CuBiO2 (space group C2/m) was studied in PBEsol, where its ΔE_f equals -0.86 eV/atom.
Within r²SCAN, Cu4Ag4Al (space group Cm) is found to have a ΔE_f of 0.05 eV/atom.
Sn3GeSi9C (space group Cm) was studied in BEEF-vdW (remark: doubtful: it includes the strain energy of another functional's geometry), where its ΔE_f equals 0.24 eV/atom.
HfPt4S2Se8 (space group Cm) was studied in LDA (remark: doubtful: it includes the strain energy of another functional's geometry), where its ΔE_f equals -0.53 eV/atom.
Experiment gives Nb2O5 (phase not stated) a formation enthalpy of -1900 kJ/mol, or -2.813 eV/atom (298 K). Within rVV10, Nb2O5 (space group Pmmn) is found to have a ΔE_f of -2.84 eV/atom.
Pt8AgAu (space group P2/m) was studied in r²SCAN+SOC, where its ΔE_f equals 0.00 eV/atom.
WCo2Ni (space group I-4m2) was studied in HSE06 (remark: doubtful: it includes the strain energy of another functional's geometry), where its ΔE_f equals 0.10 eV/atom.
Within r²SCAN+D3(BJ), a 2D sheet of BaSe2O5 (space group C2/c) (layer count 1) is found to have a ΔE_f of -1.51 eV/atom.
Within r²SCAN, RhPt2Cu8 (space group C2/m) is found to have a ΔE_f of -0.07 eV/atom.
Mn2Cr6Co (space group Immm) was studied in r²SCAN (remark: doubtful), where its ΔE_f equals 0.26 eV/atom.
Within mBEEF, Cu6BiAsTe8 (space group Amm2) (remark: doubtful: it includes the strain energy of another functional's geometry) is found to have a ΔE_f of -0.10 eV/atom.
MgCd2ZnTe3S (space group Cm) was studied in PBEsol, where its ΔE_f equals -0.55 eV/atom.
Ru4NiAl5 (space group C2/m) was studied in PET-OMat-S (machine-learned potential), where its ΔE_f equals -0.68 eV/atom.
Within PET-OMat-S (machine-learned potential), ordered W2.5Mo0.5Al (space group P-4m2) is found to have a ΔE_f of -0.04 eV/atom.
alpha-RuP4 (space group P21/c) was studied in PET-MAD-S 1.6 (machine-learned potential), where its ΔE_f equals -0.51 eV/atom.
ordered In0.75Ga0.25Te0.25Se0.5S0.25 (space group P2/m) was studied in r²SCAN+D3(BJ), where its ΔE_f equals -0.58 eV/atom.
ordered Y6Si0.5Ge0.5Te3Se2 (space group C2/m) was studied in BEEF-vdW (remark: doubtful: it includes the strain energy of another functional's geometry), where its ΔE_f equals -1.45 eV/atom.
InSb3Te6 (space group Pm) was studied in LDA, where its ΔE_f equals -0.16 eV/atom.
Hf2PdSi2 (space group C2/m) was studied in r²SCAN-L (remark: doubtful: it includes the strain energy of another functional's geometry), where its ΔE_f equals -0.78 eV/atom.
BiAsSe (space group Pnma) was studied in HSE06 (remark: doubtful: it includes the strain energy of another functional's geometry), where its ΔE_f equals -0.15 eV/atom.
Within r²SCAN, In6Sn7 (space group R-3m) (remark: doubtful: it includes the strain energy of another functional's geometry) is found to have a ΔE_f of 0.17 eV/atom.
Ta2CrFe (space group Pm-3m) was studied in PET-OMat-S (machine-learned potential), where its ΔE_f equals -0.14 eV/atom.
Within OFR2, V3Rh2Pt (space group P4/mmm) (remark: doubtful: it includes the strain energy of another functional's geometry) is found to have a ΔE_f of -0.44 eV/atom.
Within TM, Ag2In3 (space group C2/m) (remark: doubtful: it includes the strain energy of another functional's geometry) is found to have a ΔE_f of -0.01 eV/atom.
LiFeCl4 (space group I-4) was studied in PET-OMat-S (machine-learned potential) (remark: doubtful: it relaxed to a cell whose proportions differ from the given one's by over 8%), where its ΔE_f equals -1.32 eV/atom.
In experiments on ZnTiO3 (R-3), the formation enthalpy is -309.1 kcal/mol (298 K). Within HSE06, ZnTiO3 (space group P-1) is found to have a ΔE_f of -2.46 eV/atom.
MnFe2Co3Ni4 (space group Pmm2) was studied in r²SCAN (remark: doubtful), where its ΔE_f equals -0.02 eV/atom.
Within PBEsol, NaMg2AlSe2S2 (space group Fmm2) is found to have a ΔE_f of -1.19 eV/atom.
Ti4N (space group Cmmm) was studied in RPA@r²SCAN, where its ΔE_f equals -0.77 eV/atom.
Within HSE06, UMoC2 (space group Pnma) (remark: doubtful: it includes the strain energy of another functional's geometry) is found to have a ΔE_f of -0.42 eV/atom.
Within r²SCAN, LaZnGe2 (space group Cmcm) (remark: doubtful: it includes the strain energy of another functional's geometry) is found to have a ΔE_f of -0.60 eV/atom.
ZrGa2Al (space group I-4m2) was studied in r²SCAN, where its ΔE_f equals -0.53 eV/atom.